Calculated properties

Calculations on the reaction N2H4* → 2 NH2* on Ru(0001) precovered with 5.9 CH3 per nm² (1.02 nm² cell) with RPBE//rev-vdW-DF2 (remark: not checked against measurements) yield a reaction energy (each species adsorbed separately) of -1.75 eV.

With rev-vdW-DF2, we obtain for Ni(N,N,N',N'-tetramethylethylenediamine)Cl2* + Al(C2H5)2* → Ni(N,N,N',N'-tetramethylethylenediamine)Cl* + Al(C2H5)2Cl* on Al-terminated NiAl(100) (tmeda: tetramethylethylenediamine) (remark: this method puts whole depositions too far uphill) a reaction energy (each species adsorbed separately) of -0.07 eV.

Calculations on the elementary step CCHCHCHO* + * → CCHCHCO* + H* on Pt(111) with optB88-vdW//rev-vdW-DF2 (remark: not checked against measurements) yield a reaction energy (each species adsorbed separately) of -0.50 eV.

Calculations on the reaction SiH2Cl* → SiHCl* + H* (decomposition of an adsorbed fragment; the group's H moves to a surface Ge atom that is three or more bonds from its site, and its Si atom bonds to a surface Ge atom that is two bonds from its site) at the two atoms of one dimer (Ge-SiH2Cl and Ge-Cl) on otherwise clean Ge(001)-2×1 under −1.5% in-plane strain (2.48 nm² slab cell) with rev-vdW-DF2//r²SCAN+rVV10 (remark: not checked against measurements; a state with two lone dangling bonds may have a lower, spin-polarized form; other bonds change too; the reference surface relaxed to a lower form; the surface rearranged as it relaxed) yield a reaction energy of 0.66 eV.

Calculations on *SiHBr2 → *SiHBr + *Br on Mo5Si3(110) (Si-terminated) with RPBE//rev-vdW-DF2 (remark: not checked against measurements) yield a reaction energy (each species adsorbed separately) of -0.26 eV.

Calculations on the reaction Al(CH3CH(CH2)CH3)* → Al* + CH3CH(CH2)CH3* on Al/Cu-terminated η2-CuAl(001) (axes b < c < a) with RPBE//rev-vdW-DF2 (remark: this method puts whole depositions too far uphill) yield a reaction energy (each species adsorbed separately) of 0.01 eV.

Calculations on Hf(NH3)F2* → Hf(NH3)F* + F* on Hf/N-terminated HfN(100) with r²SCAN+rVV10//rev-vdW-DF2 (remark: this method puts whole depositions too far uphill) yield a reaction energy (each species adsorbed separately) of 0.95 eV.

Calculations on the etch step (*NH)2(*O)Si(OH) + HF(g) + H2O(g) → (*NH)2(*O)SiF + H2O(g) + H2O(g) (HF replacing OH, with H2O as the proton's relay) on amorphous Si2N2O with 1.7 NH2, 3.4 OH and 3.4 NH per nm² (at the Si that starts bonded to O at 1.62, O at 1.66, N at 1.70 and N at 1.73 Å, whose 1.62 Å bond breaks, 1.18 nm² cell) with HSE06-D3(BJ)//r²SCAN+rVV10 (remark: not checked against measurements; its edge-sharing tetrahedra may be unusually reactive; one patch of a glass that a learned potential made; one site of one small amorphous model; the surface is metastable, as it has a lower form) yield a reaction energy (from the separated reactants to the separated products) of -0.24 eV, a reaction energy (from the separated reactants to the adsorbed products, before desorption) of -0.95 eV and a desorption energy of both gaseous products of 0.71 eV.

With RPBE//rev-vdW-DF2, we obtain for the dissociation of adsorbed H2 into 2 adsorbed H on Si-terminated Mo3Si(110) precovered with Cl at 8.9 atoms/nm² (simulation cell of 1.35 nm² in the surface plane) (remark: not checked against measurements) a reaction energy (each species adsorbed separately) of -0.23 eV.

Calculations on the elementary step CH3CH2I* → C2H5* + I* on CH2CHCH2-covered Ir(111) with 2.9 preadsorbed CH2CHCH2 per nm² (simulation cell of 1.03 nm² in the surface plane) with r²SCAN+rVV10//rev-vdW-DF2 (remark: not checked against measurements) yield a reaction energy (each species adsorbed separately) of -1.45 eV.

With HSE06-D3(BJ)//r²SCAN+rVV10, we obtain for the etch step (*Si)(*SiH)SiBr2 + Br(g) → (*SiH)SiBr3 + *Si• (Br• breaking the Si-Si back bond; once the site has reacted with 1 HBr) on Si(110) with every top Si atom bearing a single H (lateral cell area of 1.25 nm²) (remark: not checked against measurements; without the halogen atom's spin-orbit coupling) a reaction energy (from the separated reactants to the product) of -2.59 eV.

Calculations on the reaction Zn-O + H2 → Zn-H + H-O of one molecule with one Zn-O bond in a-Zn2SiO4 (site-averaged over 3 representative bonds) with rev-vdW-DF2 on r²SCAN+rVV10 geometries (remark: the same calculation in r2SCAN+rVV10 missed its lab check on reaction energies; a learned potential made the glass; the search is unsure in glasses with a metal; reducing the cations instead may be far more favourable) yield a reaction energy (from the free gas and the empty glass, negative if favourable) of 1.54 eV.

With HSE06-D3(BJ)//r²SCAN+rVV10 with a CCSD(T) cluster correction, we obtain for the etch step (*Si)2SiCl2 + Cl(g) → (*Si)SiCl3 + *Si• (Cl• breaking the Si-Si back bond; once the site has reacted with 1 Cl2) on Si0.5Ge0.5(100)-(2×1), with one Cl on each dimer atom (at a site where one Si atom starts bonded to Cl at 2.04, Cl at 2.06, Si at 2.33, Si at 2.34 Å, 1.22 nm² cell) (remark: not checked against measurements; includes the strain of a crowded layer; one random arrangement of the alloy; the path was followed in a higher electronic state; without the halogen atom's spin-orbit coupling) a reaction energy (from the separated reactants to the product) of -2.09 eV.

With rev-vdW-DF2, we obtain for the reaction AlH(Cp)* → AlH* + (Cp)* on Al/Ru-terminated RuAl(110) (remark: this method puts whole depositions too far uphill; an adsorbate's ring lies on the surface, and has nearly left its metal) a reaction energy (each species adsorbed separately) of -0.06 eV.

Calculations on the etch step *SH + *SH → *S + H2S(g) (H2S forming from SH and a neighbouring SH; once the site has reacted with 2 HCl) on clean ZnS(110) in the B3 (zinc-blende) structure (lateral cell area of 1.22 nm²) with ωB97M-V//r²SCAN+rVV10 (remark: not checked against measurements; other bonds change too; the initial surface may have a lower form) yield a reaction energy (to the adsorbed products, before desorption) of 0.60 eV.

With RPBE//rev-vdW-DF2, we obtain for the reaction cyclo[C(CH3)CH2CH2CH2CH]* → cyclo[C(CH3)CH2CH2CHCH]* + H* on Si-terminated HfSi(210) (axes b < c < a) (remark: not checked against measurements) a reaction energy (each species adsorbed separately) of 0.70 eV.